Simulation summary

Within PBEsol on HSE06 geometries, germanium-site manganese in rutile GeO₂ (P4₂/mnm, #136) (charge -1, spin 2, about D2h symmetry, nucleus: O with 3 Ge at 1.86 to 1.93 Å, 3.45 Å from the atom with the most spin, mean of 4 alike) is found to have a ¹⁷O isotropic hyperfine coupling constant of -2.28 MHz, an electron–nuclear dipolar coupling constant T for ¹⁷O (A∥ = A_iso + 2T) of -0.26 MHz, a CQ(¹⁷O) of 7.73 MHz and an integrated spin magnetization in the atom's Voronoi volume of 0.005 electrons.